DFT results

substitutional Cu at a Si site of the coincidence interface joining Si-terminated NiSi₂(111) to Ti-terminated TiN(111), solute on an Si site 2.6 Å from the interface, one per 0.88 nm², 7:12 cell match, 10.9° rotation, TiN strain -2.8% and -2.8%
functional: r²SCAN
remark: not checked against measurements; an idealized interface, with no sites tried inside the TiN
solute segregation energy, referenced to a substitutional site in bulk NiSi₂ (negative values favour segregation): 0.49 eV

W₂C (space group #162), Beᵢ migration
functional: optB86b-vdW on r2SCAN geometries
remark: not checked against measurements
E_m in the (001) plane: 2.03 eV
barrier to long-range 3D migration: 2.63 eV
dissolution energy of Be at the rate-limiting saddle point (reference: bulk beryllium): 3.62 eV

Mo₃Si (space group #223), one Br atom captured by the Si monovacancy, nearest neighbors of Br: 12 Mo
functional: r²SCAN
minimum Br-Mo distance: 2.79 angstrom
Br–vacancy distance (vacancy on the nearest ideal Si site): 0.00 angstrom

Ir(acac)3* -> Ir(acac)2* + acac* on Ir(111), C₂H₅ precoverage 3.1 per nm², 1.61 nm² cell, acac: acetylacetonate
functional: rev-vdW-DF2
remark: this method missed its lab check on clean surfaces' barriers; DFT didn't follow the whole path
forward activation barrier from the adsorbed reactant: 1.52 eV

the gas-phase protolysis Rh(NH2)2F4 + NH3 → Rh(NH2)3F3 + HF
functional: ωB97X-D3(BJ)
remark: spin-contaminated
r(Rh–N) for the bond formed in the first product: 1.98 angstrom
Mayer's bond order for the new rhodium-nitrogen bond in the first-listed product: 0.63
partial atomic charge (Hirshfeld) on Rh in product 1: 0.63 e

wurtzite AlN, Pt_Al defect, charge -2, spin 1/2, about C1 symmetry, nucleus: N with 3 Al at 1.80 to 1.85 Å and 1 Pt at 2.18 Å, 2.18 Å from the atom with the most spin
functional: HSE
isotropic hyperfine parameter A_iso of ¹⁴N: 10.7 MHz
axial part b of the ¹⁴N hyperfine interaction (A∥ = a_iso + 2b): 4.91 MHz
¹⁴N NQCC: 1.73 MHz
η: 0.20
integrated spin magnetization in the atom's Voronoi volume: 0.097 electrons
site-projected net spin of s character (PAW sphere): 0.005 electrons

amorphous indium-zinc oxide (1:3 In:Zn), O atom (bonded to 1 In and 3 Zn; 3.13 Å from the defect) at interstitial H (charge +1; as a hydroxyl; nearest metals Zn at 2.4 Å, Zn at 2.4 Å, Zn at 2.5 Å, Zn at 2.5 Å and In at 3.0 Å)
functional: r²SCAN
remark: not checked against measurements; a learned potential made the glass; includes a lasting rearrangement of the glass; without the cell's charged background, about 0.2 eV higher per unit of positive charge; with the core hole its sign may differ
O 1s BE shift (initial state only) vs. mean O BE of the defect-free film: -0.24 eV
O 1s binding energy shift without final-state effects, relative to the same atom in the absence of the defect: 0.07 eV

Nb(110) + 0.8 Br nm⁻² (terrace), etch step *NbBr2 + *Br → NbBr3(g) (the Nb is an adatom, and takes Br from the terrace), 1.23 nm² supercell
functional: r2SCAN+rVV10
Bader charge on the reacting Nb atom in the transition state: 0.43 e
Bader charge on the reacting Br atom in the transition state: -0.66 e